1. rhombohedral Pb<sub>2</sub>Zn<sub>3</sub>Se<sub>3</sub>Te<sub>2</sub> (R3m), lattice fixed to that of Cd<sub>2</sub>Zn<sub>3</sub>Se<sub>3</sub>Te<sub>2</sub>: MACE-MPA-0+D3(BJ) (machine-learned potential) (remark: without LO-TO splitting) maximum zone-center phonon frequency (no LO-TO splitting) 239 cm^-1
2. trigonal PbGe (P3m1): MACE-MPA-0 (machine-learned potential) (remark: without LO-TO splitting) maximum zone-center phonon frequency (no LO-TO splitting) 192 cm^-1